First-principles data

When the reaction O-ZnMe* + O3 → O-Zn(OOOMe)* (oxidant's insertion; following O-H* + ZnMe2 → O-ZnMe* + CH4; the grafted Zn is bonded to one O of the surface) on α-cristobalite SiO2(101) with single silanols (one OH per surface Si) at 4.9 per nm² (1.63 nm² simulation cell) is calculated with transition-state theory on ωB97M-V//r2SCAN+rVV10 (remark: not checked against measurements; a spin crossing wasn't calculated; its electronic state is in doubt; one determinant describes ozone poorly; the surface has already gained unpaired spins), the log10 of the rate constant of crossing the barrier in s⁻¹ (from the adsorbed state, 100 °C) is 9.6, the log10 of the rate constant of crossing the barrier in s⁻¹ (from the adsorbed state, 200 °C) is 10.1, the log10 of the rate constant of crossing the barrier in s⁻¹ (from the adsorbed state, 300 °C) is 10.5 and the log10 of the rate constant of crossing the barrier in s⁻¹ (from the adsorbed state, 400 °C) is 10.7.
We ran transition-state theory on rev-vdW-DF2//r2SCAN+rVV10 on the reaction P(SiH3)3(g) → P(SiH3)2* + SiH3* (dissociative adsorption; P(SiH3)2 goes to the Ge adatom and SiH3 to the Ge rest atom) at an adatom and the nearest rest atom (bare Ge and bare Ge) on clean Ge(111)-(2×2) with adatoms (1.66 nm² simulation cell) (remark: r2SCAN+rVV10 missed its lab check on barriers) and found that its log10 of the rate constant of crossing the barrier in s⁻¹ (from the adsorbed state, 300 °C) is 9.3, its log10 of the rate constant of crossing the barrier in s⁻¹ (from the adsorbed state, 400 °C) is 9.7 and its log10 of the rate constant of crossing the barrier in s⁻¹ (from the adsorbed state, 500 °C) is 10.0.